CaRh<sub>2</sub>Ge<sub>2</sub> [No. 139] by TASK (remark: not checked against measurements) → product of bulk resistivity and electron mean free path for current along a, with constant mean free path 20.6 ×10⁻¹⁶ Ω m², (ρ₀λ)_c, constant mean free path 14.7 ×10⁻¹⁶ Ω m², direction-averaged ρ₀λ product (constant mean free path approximation) 18.2 ×10⁻¹⁶ Ω m²
gaseous MoI3, name: molybdenum triiodide by ωB97M-V//ωB97X-D3(BJ) (remark: not checked against measurements) → IE_ad 8.49 eV, adiabatic EA 3.15 eV